Computed values

Task: estimate the r2SCAN result for TiNbAlC [P-3m1].
Answer: DOS within ~0.4 eV of E_F 0.326 states/eV per atom

Task: estimate the PBEsol result for N-site B (BN) (site 2 of 5) in N₈Ti₅Zr₃ [F222] (1 in 16).
Answer: ΔE_sub 2.70 eV

Task: estimate the r2SCAN result for AsO₈VY₂ [I4̄m2].
Answer: heat of formation -3.00 eV per atom

Task: estimate the HSE06+D3 result for a sheet of At [Cmce] (2 layers).
Answer: avg. NN distance r_NN 2.935 Å, thickness d from the bottommost to the topmost atom 4.110 Å and average spacing between neighboring layers 4.110 Å